Computed values

We ran HSE06 on r²SCAN geometries on a Ga atom (neighbours O at 1.83, 1.88 and 1.93 Å; H at 1.53 Å; nearest metal In at 2.99 Å; 1.53 Å from the defect) at an O vacancy holding two H (charge 0; as two H on metals; the missing O was bonded to 1 In, 1 Ga and 1 Zn; nearest metals Ga at 2.0 Å, Zn at 2.2 Å, In at 2.2 Å, Ga at 3.0 Å and Zn at 3.7 Å) in a-InGaZnO₄ at a low density of 4.75 g/cm³ (remark: such values missed their lab check; a learned potential made the glass) and found that its ⁷¹Ga C_Q is -31.5 MHz and its asymmetry parameter η of the electric field gradient tensor is 0.28.
When a Ga atom (neighbours O at 1.83, 1.84, 1.86 and 1.92 Å; nearest metal Zn at 2.95 Å; 2.43 Å from the defect) at interstitial H (charge +1; as a hydroxyl; nearest metals Ga at 2.4 Å, Zn at 2.5 Å, Ga at 2.7 Å, Ga at 2.8 Å and Zn at 2.8 Å) in amorphous Ga-Zn oxide (Ga:Zn = 2:1) is calculated with DFT (r2SCAN) (remark: such values missed their lab check; a learned potential made the glass; the sign means little, as η is near 1), the ⁷¹Ga C_Q is -19.6 MHz and the asymmetry parameter η of the electric field gradient tensor is 0.99.
We ran LAK on r²SCAN geometries on a Ga atom (bonded to 5 O; 3.13 Å from the defect) at an O vacancy (charge +2; the missing O was bonded to 3 Ga and 1 Zn; nearest metals Ga at 2.1 Å, Ga at 2.3 Å, Ga at 2.8 Å, Zn at 2.9 Å and Ga at 3.1 Å) in a-GaZnO (Ga:Zn = 5:1) (remark: such values missed their lab check; a learned potential made the glass; includes a lasting rearrangement of the glass) and found that its ⁷¹Ga C_Q is 19.7 MHz.
We ran DFT (r2SCAN) on a Ga atom (with a share of the trapped electrons; neighbours O at 1.95, 1.97, 1.98 and 2.21 Å; nearest metal Ga at 2.51 Å; 3.36 Å from the defect) at interstitial H (charge -1; as a hydroxyl; nearest metals Ga at 2.4 Å, Ga at 2.6 Å, Ga at 2.7 Å, Ga at 2.8 Å and Ga at 2.9 Å) in amorphous Ga₂O₃ (remark: such values missed their lab check; a learned potential made the glass; metals trap two of the electrons, and in HSE06 such forms are almost never as stable as charge +1; includes a lasting rearrangement of the glass) and found that its ⁷¹Ga C_Q is -17.7 MHz and its asymmetry parameter η of the electric field gradient tensor is 0.37.
When a Ga atom (bonded to 4 O at 1.79 to 1.91 Å) in amorphous indium gallium zinc oxide with an atomic ratio of In:Ga:Zn = 1:1:4 (pristine, quenched model 1) is calculated with LAK on r²SCAN geometries (remark: such values missed their lab check; a learned potential made the glass), the ⁷¹Ga C_Q is -25.6 MHz.
When a Ga atom (bonded to 5 O at 1.87 to 2.07 Å) in amorphous indium gallium zinc oxide with an atomic ratio of In:Ga:Zn = 5:1:3 (pristine, quenched model 3) is calculated with r²SCAN with semicore states (remark: such values missed their lab check; a learned potential made the glass), the ⁷¹Ga C_Q is -11.8 MHz.
We ran LAK on r²SCAN geometries on a Ga atom (bonded to 4 O; to 5 O without the defect; 2.16 Å from the defect) at an O vacancy (charge +2; the missing O was bonded to 3 Ga; nearest metals Ga at 2.0 Å, Ga at 2.2 Å, Ga at 2.3 Å, Ga at 3.2 Å and Ga at 3.9 Å) in amorphous In-Ga oxide (In:Ga = 1:5) (remark: such values missed their lab check; a learned potential made the glass) and found that its ⁷¹Ga C_Q is -8.3 MHz.
When a Ga atom (bonded to 4 O; 2.39 Å from the defect) at interstitial H (charge -1; as a hydroxyl; nearest metals Ga at 2.3 Å, Ga at 2.4 Å, Zn at 2.6 Å, Zn at 2.6 Å and Zn at 2.6 Å) in amorphous indium gallium zinc oxide with an atomic ratio of In:Ga:Zn = 2:1:1 is calculated with HSE06 on r²SCAN geometries (remark: such values missed their lab check; a learned potential made the glass; it may ionize in a larger cell; metals trap two of the electrons, and in HSE06 such forms are almost never as stable as charge +1), the ⁷¹Ga C_Q is 27.9 MHz.
We ran LAK on r²SCAN geometries on a Ga atom (bonded to 5 O; 3.29 Å from the defect) at an O vacancy holding two H (charge 0; as two H on metals; the missing O was bonded to 1 In, 1 Ga and 2 Zn; nearest metals Zn at 1.7 Å, Ga at 1.9 Å, Zn at 2.3 Å, In at 2.4 Å and Zn at 3.5 Å) in amorphous indium gallium zinc oxide with an atomic ratio of In:Ga:Zn = 1:3:2 (remark: such values missed their lab check; a learned potential made the glass) and found that its ⁷¹Ga C_Q is 9.0 MHz.
We ran HSE06 on r²SCAN geometries on a Ga atom (with a share of the trapped electrons; neighbours O at 1.85, 1.94 and 1.97 Å; nearest metal Ga at 2.58 Å; 1.32 Å from the defect) at an O vacancy (charge 0; the missing O was bonded to 2 Ga and 1 Zn; nearest metals Ga at 1.3 Å, Ga at 1.3 Å, Zn at 3.0 Å, Zn at 3.0 Å and Zn at 3.5 Å) in amorphous indium gallium zinc oxide with an atomic ratio of In:Ga:Zn = 1:3:6 (remark: such values missed their lab check; a learned potential made the glass; includes a lasting rearrangement of the glass; the sign means little, as η is near 1) and found that its ⁷¹Ga C_Q is 22.7 MHz and its asymmetry parameter η of the electric field gradient tensor is 1.
We ran HSE06 on r²SCAN geometries on a Ga atom (bonded to 5 O; 3.74 Å from the defect) at an O vacancy (charge 0; the missing O was bonded to 1 Ga and 3 Zn; nearest metals Zn at 1.5 Å, Ga at 1.7 Å, Zn at 1.8 Å, Zn at 2.5 Å and Ga at 3.3 Å) in a-GaZnO (Ga:Zn = 1:1) (remark: such values missed their lab check; a learned potential made the glass) and found that its ⁷¹Ga C_Q is -25.0 MHz.
We ran DFT (r2SCAN) on a Ga atom (bonded to 4 O; 3.66 Å from the defect) at interstitial H (charge -1; as H on metal; nearest metals Ga at 1.6 Å, Ga at 2.5 Å, In at 2.7 Å, Ga at 2.9 Å and Ga at 3.4 Å) in amorphous indium gallium zinc oxide with an atomic ratio of In:Ga:Zn = 1:4:1 (remark: such values missed their lab check; a learned potential made the glass; usually not the lowest form at this charge) and found that its ⁷¹Ga C_Q is -7.9 MHz and its asymmetry parameter η of the electric field gradient tensor is 0.37.